When CaLaAgGe [F-43m] is calculated with r2SCAN, the first-neighbor distance r(Ca–Ag) is 3.22 Å, the first-neighbor distance r(Ca–Ge) is 3.22 Å and the first-neighbor distance r(La–Ag) is 3.22 Å.
We ran r2SCAN+rVV10 on Sr3AuN [Pm-3m] and found that its Sr-site V_zz is -23.2 ×10²¹ V/m², its EFG asymmetry parameter η at the Sr site is 0.00, its Sr quadrupolar coupling constant C_Q (absolute value) is 171 MHz, its highest nuclear quadrupole resonance frequency of strontium is 28.5 MHz, its Au-site V_zz is 0.00 ×10²¹ V/m² and its N-site V_zz is 0.00 ×10²¹ V/m².
We ran r2SCAN on Ca4MgSn3 [I4/mcm] and found that its incompressibility is 40 GPa.
When Sc3Ag2 [I4/mmm] is calculated with r2SCAN, the volume per atom is 21.0 A^3/atom.
We ran r2SCAN on SrZrPd2 [P4/mmm] and found that its L* value is 77, its a* value is 0.00, its CIE b* is 10 and its C* (CIELAB color) is 10.
We ran r2SCAN on LiAcPuO6 [P312] and found that its Li-site V_zz is -0.028 ×10²¹ V/m², its EFG asymmetry parameter η at the Li site is 0.00, its Li quadrupolar coupling constant C_Q (absolute value) is 0.027 MHz, its highest nuclear quadrupole resonance frequency of lithium is 0.013 MHz, its Ac-site V_zz is -16.7 ×10²¹ V/m² and its EFG asymmetry parameter η at the Ac site is 0.00.
When C12H19NO6 [P2_1] is calculated with r2SCAN+rVV10, the N 2p electron count per atom (filled states) is 3.7 and the band center ε_2p − E_VBM of occupied N states is -4.18 eV.
When BaSrCuGeSi2 [Fmmm] is calculated with r2SCAN, the Ge 4p electron count per atom (filled states) is 3.5, the mean energy of the filled germanium 4p states measured from the Fermi level is -2.56 eV, the Si 3p electron count per atom (filled states) is 3.4 and the mean energy of the filled silicon 3p states measured from the Fermi level is -2.53 eV.
We ran r2SCAN+rVV10 on the 155Gd Mössbauer spectrum of CsGdTeSe [P63mc] and found that its Gd isomer shift relative to the SmPd3 source is 0.54 mm/s, its gadolinium nuclear quadrupole coupling e²Qq is 1.22 mm/s, its Gd-site V_zz is 2.76 ×10²¹ V/m² and its EFG asymmetry parameter η at the Gd site is 0.07.
When BaMgGe [P4/nmm] is calculated with r2SCAN, the imaginary part of the interband dielectric function at 0.5 eV is 7.3, the imaginary part of the interband dielectric function at 0.75 eV is 4.3, the imaginary part of the interband dielectric function at 1 eV is 3.9, the imaginary part of the interband dielectric function at 1.25 eV is 5.1, the imaginary part of the interband dielectric function at 1.5 eV is 6.0 and the imaginary part of the interband dielectric function at 2 eV is 22.
When Pd5Au2Zn2 [C2/m] is calculated with r2SCAN, the real permittivity ε′ at 633 nm is -8.2 and the absorptive part ε_2 of the complex permittivity for 633 nm light is 19.
We ran r2SCAN+U on Mg3V2Si4O14 [C2/c] and found that its net magnetization is 0.17 Bohr magnetons per atom.
We ran r2SCAN+rVV10 on AgTe [C2/m] and found that its electronic density of states at the Fermi level N(E_F) is 0.32 per eV per atom.
We ran r2SCAN+rVV10 on BaPtAuSb2 [P2_1/m] and found that its electronic density of states at the Fermi level N(E_F) is 0.31 per eV per atom.
When Li4TlSbO6 [C2] is calculated with r2SCAN, the density-of-states mass of conduction electrons is 0.47 m_0, the effective density of states in the conduction band at 300 K is 8.2e+18 cm⁻³, the energy separation between the two lowest conduction bands is 2.98 eV, the hole eff. mass is 2.7 m_0, the hole DOS effective mass is 5.1 m_0 and the N_v at 300 K is 2.9e+20 cm⁻³.
We ran r2SCAN+U+rVV10 on InCrF4 [C2/m] and found that its in-plane electron effective mass is 9.4 m_0, its density-of-states mass of conduction electrons is 6.9 m_0, its effective density of states in the conduction band at 300 K is 4.6e+20 cm⁻³, its energy distance to the next-lowest conduction band with the same spin orientation is 0.00 eV, its energy separation to the opposite-spin conduction band minimum is 0.64 eV and its hole eff. mass is 0.60 m_0.